Computed values

r2SCAN+rVV10 predicts that LaTaO2F4 [#12] has a calculated density of 5.62 g/cc and an E_coh per atom of 6.50 eV per atom.
VASP (PBEsol) with Borisov's relation predicts that Cu with 0.12% In, 60 nm grains and Σ5(100) twist boundaries has an activation energy for host-metal diffusion in the solute-covered grain boundary of 1.12 eV, a grain-interior solute concentration of 0.010 at%, a segregation energy E_seg of -0.681 eV and a common logarithm of the failure time tf in hours of 4.23.
VASP (r2SCAN) predicts that InP with 1×10¹³ cm⁻³ Zn at +0.6% strain (remark: the next with an even envelope) has an energy splitting to the next level of 27.8 meV.
DFT-r2SCAN predicts that the IrPtSi3(301) surface [#62] has a work function Φ of 4.69 eV.
DD-r2SCANH gives LiSiBO4 [#82] an excess of the smallest direct bandgap over the fundamental bandgap at the DD-r2SCANH level of 0.52 eV.
r2SCAN+rVV10 gives Pb2AuBr5 [#14] a formation enthalpy of -0.76 eV per atom.
Our DFT code (r2SCAN) predicts that GaSb, doped with 10^18.5 cm⁻³ Be, grown at 600 °C with anion share 0.5 has a decimal logarithm of the hole number density per cubic centimetre of 18.68, a log10 of the solubility limit in cm⁻³ of 20.30 and a solute supersaturation Δμ of -0.610 eV.
DFT-r2SCAN gives Hf2Ir [#140] a volume of 19.8 Å^3/atom.
DFT-HSE06 predicts that NaReN2 [#194] has a calculated min. direct gap of 2.73 eV.
DFT-r2SCAN gives K2HfTeO6 [#225] a calculated density of 6.24 g/cc, an E_compound − E_competing phases of -55 meV atom⁻¹ and an E_coh per atom of 5.03 eV per atom.
r2SCAN+U gives CaNiO3 [R-3] a net magnetization of 0.00 Bohr magnetons per atom.
DFT-r2SCAN predicts that the LiLu2Ru(111) surface [#225] has a work function Φ of 2.77 eV.